Simulation summary

| crystal | system | method | remark | result |
|---|---|---|---|---|
| β-Si3N4(0001) with 6.0 OH and 6.0 NH per nm² | reaction O-H* + MoO2Cl2 → O-MoO2Cl* + HCl at a full inhibitor layer of bis(dimethylamino)dimethylsilane (bound by SiMe2(NMe2)2 + H* → SiC4H12N* + C2H7N; 2.0 per nm²), less one molecule per cell,, 1.50 nm² cell, gas at 10 Pa | transition-state theory on HSE06-D3(BJ)//r2SCAN+rVV10 | not checked against measurements; the slab has a lower form; with estimated vibrations | Arrhenius activation energy Ea with the adsorbed state as initial state, T = 400 °C 1.03 eV; log10 of the rate constant from the adsorbed state in s⁻¹ at 400 °C 5.5; log10(k_rev/s⁻¹) at 400 °C 7.1; Arrhenius activation energy for product desorption into the gas phase at 400 °C 0.50 eV; log10 of the first-order rate constant for desorption of the gaseous product in s⁻¹ at 400 °C 11.1; log10 of the reactive sticking probability at 400 °C -3.8 |
| amorphous SiO2 with 4.1 OH/nm² | reaction O-H* + HfCp2Me2 → O-Hf(C5H5)2Me* + CH4 (HfCp2Me2 = bis(cyclopentadienyl)dimethylhafnium) at a full inhibitor layer of bis(dimethylamino)dimethylsilane (bound by SiMe2(NMe2)2 + H* → SiC4H12N* + C2H7N; 2.1 per nm²), in-plane cell area 1.45 nm², pressure of the gas 10 Pa | transition-state theory on HSE06-D3(BJ)//r2SCAN+rVV10 | not checked against measurements; one patch of a glass that a learned potential made; the slab has a lower form; with estimated vibrations | Arrhenius activation energy Ea with the adsorbed state as initial state, T = 250 °C 1.65 eV; log10 of the rate constant from the adsorbed state in s⁻¹ at 250 °C -4.5; log10(k_rev/s⁻¹) at 250 °C -6.1; log10 of the reactive sticking probability at 250 °C -14.5 |
| clean W(110) surface | reaction HfCp(NMe2)3 → C11H22HfN3* + H* (by C-H scission; HfCp(NMe2)3 = (cyclopentadienyl)tris(dimethylamido)hafnium) at a full inhibitor layer of iodoethane (bound by EtI → C2H4* + I* + ½ H2; 2.7 per nm²), less one molecule per cell,, in-plane cell area 1.48 nm², pressure of the gas 10 Pa | transition-state theory on rev-vdW-DF2//r2SCAN+rVV10 | not checked against measurements; an unconfirmed saddle; the inhibitors move aside, over an unknown barrier; the reference layer relaxed to a lower form; with estimated vibrations | Arrhenius activation energy Ea with the adsorbed state as initial state, T = 250 °C 0.68 eV; log10 of the rate constant from the adsorbed state in s⁻¹ at 250 °C 6.5; log10(k_rev/s⁻¹) at 250 °C 1.1; log10 of the reactive sticking probability at 250 °C -6.1 |
| TiN(111) capped by 1 ML O in the next-layer N positions, with one in three O bearing H | reaction O-H* + HfCp2Cl2 → O-Hf(C5H5)2Cl* + HCl (HfCp2Cl2 = dichlorobis(cyclopentadienyl)hafnium), in-plane cell area 0.93 nm², pressure of the gas 10 Pa | transition-state theory on r2SCAN+rVV10 | this method missed its lab check on sticking probabilities; a lower path may exist | Arrhenius activation energy Ea with the adsorbed state as initial state, T = 250 °C 1.41 eV; log10 of the pre-exponential factor for the reaction from the adsorbed state in s⁻¹ at 250 °C 11.3; log10 of the rate constant from the adsorbed state in s⁻¹ at 250 °C -2.2; log10(k_rev/s⁻¹) at 250 °C 8.7; log10 of the reactive sticking probability at 250 °C -10.9 |
| clean Mo(110) surface | reaction Mo(cht)(CO)3 → Mo(cht)(CO)3* (between the inhibitors; Mo(cht)(CO)3 = tricarbonyl(cycloheptatriene)molybdenum) at a full inhibitor layer of trimethoxy(propyl)silane (bound by Si(nPr)(OMe)3 → SiC5H13O2* + CH2O* + ½ H2; 2.0 per nm²), in-plane cell area 1.54 nm², pressure of the gas 10 Pa | transition-state theory on rev-vdW-DF2//r2SCAN+rVV10 | not checked against measurements; from a constrained structure, not a true saddle; the inhibitors move aside, over an unknown barrier; the top may be a constrained point on the way into the layer; with estimated vibrations | Arrhenius activation energy Ea with the adsorbed state as initial state, T = 250 °C 0.98 eV; log10 of the rate constant from the adsorbed state in s⁻¹ at 250 °C 0.3; log10(k_rev/s⁻¹) at 250 °C -11.7; log10 of the reactive sticking probability at 250 °C -12.4 |
| clean Ru(0001) surface | reaction Ru(PhEt)(Et-chd) → Ru(PhEt)* + Et-chd* (Ru(PhEt)(Et-chd) = (1-ethyl-1,4-cyclohexadiene)(ethylbenzene)ruthenium) at a full inhibitor layer of 3-hexyne (bound by hexyne → C6H9* + ½ H2; 3.2 per nm²), in-plane cell area 1.57 nm², pressure of the gas 10 Pa | transition-state theory on optB88-vdW//r2SCAN+rVV10 | not checked against measurements; a structure isn't fully relaxed; from a constrained structure, not a true saddle; its electronic state is in doubt; the inhibitors move aside, over an unknown barrier; with estimated vibrations | Arrhenius activation energy Ea with the adsorbed state as initial state, T = 250 °C 7.96 eV; log10 of the rate constant from the adsorbed state in s⁻¹ at 250 °C -61.6; log10 of the reactive sticking probability at 250 °C -72.6 |
| amorphous TiO2 with 4.1 OH/nm² | reaction O-H* + MoO2Cl2 → O-MoO2Cl* + HCl, in-plane cell area 1.46 nm², pressure of the gas 10 Pa | transition-state theory on HSE06-D3(BJ)//r2SCAN+rVV10 | r2SCAN+rVV10 missed its lab check on sticking probabilities; a higher saddle may lie on the way; one patch of a glass that a learned potential made | Arrhenius activation energy Ea with the adsorbed state as initial state, T = 250 °C 0.23 eV; log10 of the rate constant from the adsorbed state in s⁻¹ at 250 °C 11.3; log10(k_rev/s⁻¹) at 250 °C 10.6; log10 of the reactive sticking probability at 250 °C 0.0 |
| amorphous WO3 with 4.1 OH per nm² (a model of tungsten's native oxide), carrying the product of O-H* + Ru(EtCp)2 → O-Ru(EtCp)* + EtCpH | reaction Ru(EtCp)* + H2 → RuH(EtCp)* + H* (with that H on an atom that held the fragment), 1.46 nm² cell, gas at 10 Pa | transition-state theory on r2SCAN+rVV10 | not checked against measurements; may be too low, as electrons probably enter the slab's coarsely sampled conduction band; one patch of a glass that a learned potential made | Arrhenius activation energy Ea with the adsorbed state as initial state, T = 250 °C 1.24 eV; log10 of the pre-exponential factor for the reaction from the adsorbed state in s⁻¹ at 250 °C 13.1; log10 of the rate constant from the adsorbed state in s⁻¹ at 250 °C 1.2; log10(k_rev/s⁻¹) at 250 °C 8.1; log10 of forward reaction events per site per second at 250 °C, disregarding the reverse reaction -5.7 |